Simulation summary

a-Si0.349B0.07C0.581:H (14 at.% H, density 2.181 g/cm³)
functional: r²SCAN+rVV10
remark: a learned potential made the glass
elastic modulus (E): 169 GPa
average bond length: 1.831 angstrom
formation energy relative to the pure elements: 0.274 eV/atom
hydrostatic stress (compression positive): -4.7 GPa